{"formula": "H3PO4-mediated Sn–O bond scission in aqueous Sn(OH)3-OSn(OH)2CH3 (a molecular model of a tin-oxo photoresist)", "case": "3 additional explicit water molecules, 1 M etchant, pathway in which the metal first binds the incoming group", "xc": "LC-ωPBE-D3(BJ)/SMD//B3LYP-D4", "remark": "this method missed its lab check; includes the metal's uptake of water; the metal may hold too few waters; forms with a further bridge, which can be much lower, were left out", "relative Gibbs energy of the pre-reactive complex (25 °C, separated reactants as zero) [kJ/mol]": -60.7, "ΔG‡(TS1) vs. separated reactants (Sn–O formation, 25 °C) [kJ/mol]": -31.8, "ΔGPC relative to isolated reactants (T = 25 °C) [kJ/mol]": -80.1}
{"formula": "amorphous In-Ga-Zn oxide (In:Ga:Zn = 10:1:1)", "case": "In atom (bonded to 6 O; 3.81 Å from the defect) at interstitial H (charge -1; as H on metal; nearest metals In at 1.8 Å, Ga at 2.3 Å, In at 2.9 Å, In at 2.9 Å and In at 3.7 Å)", "xc": "HSE06 on r²SCAN geometries", "remark": "such values missed their lab check, which had only other elements; a learned potential made the glass; usually not the lowest form at this charge", "¹¹⁵In quadrupole coupling C_Q (eQV_zz/h) [MHz]": 115}